Sr<sub>2</sub>Sc<sub>2</sub>O<sub>5</sub> in Pbam by DFT-r2SCAN → ion-clamped dielectric constant (r²SCAN) 3.85
GaNb<sub>3</sub>N<sub>4</sub> in Pm-3m, wavelength: 800, thickness: 10 by PBEsol, for the best-conducting or the mean polarisation (remark: above a zero of ε1 at 3.16 eV that is too damped to count) → first plasmon energy E<sub>p</sub> (best-conducting or mean polarisation) 14.65 eV
Y<sub>4</sub>ZnSe<sub>3</sub> in I4/mmm by DFT-r2SCAN → calculated density 5.63 g/cm3, E<sub>compound</sub> − E<sub>competing</sub> phases 13 meV/atom, cohesive energy (E<sub>coh</sub>) 4.83 eV per atom, DOS at E<sub>F</sub> 0.34 per eV per atom
CaPbTi<sub>2</sub>O<sub>6</sub> in Amm2 by r²SCAN with the gap of HSE06, with independent particles → largest principal static electronic refractive index n(0) 2.19, Wemple–DiDomenico oscillator energy 8.3 eV
Mg<sub>2</sub>ZnTe<sub>3</sub> in Cc by DFT-HSE06 → computed minimum vertical gap between the valence and conduction bands 2.92 eV
SrPdCuAl<sub>5</sub> in P4mm by DFT-r2SCAN → magnetic moment per atom 0.0 μB/atom
Pb<sub>15</sub>TiO<sub>17</sub> in Pmm2 by r²SCAN+rVV10 → bulk modulus B 39 GPa
Au<sub>2</sub>V<sub>2</sub>O<sub>7</sub> in P-1 by r²SCAN+U → enthalpy of formation -1.5 eV per atom
CoScTe in F-43m by derived from AMSET without the carriers' screening of phonons (r²SCAN's bands fitted to HSE06's, with spin-orbit coupling), and from the phonons' Boltzmann equation (r²SCAN) → p-type zT_max at 600 K with κ<sub>lat</sub> extrapolated from 300 K 0.238
popovite (Cu<sub>5</sub>O<sub>2</sub>(AsO<sub>4</sub>)<sub>2</sub>) by r²SCAN+U → calculated density 5.30 g/cm3, E<sub>compound</sub> − E<sub>competing</sub> phases 8 meV/atom
LaAgZnAs<sub>2</sub> in P3m1 by DD-r²SCANH with spin-orbit coupling → computed electronic band gap 0.8 eV
CuGa<sub>5</sub>Te<sub>8</sub> in P-42m by r²SCAN+rVV10 → magnetic moment per atom 0.0 μB/atom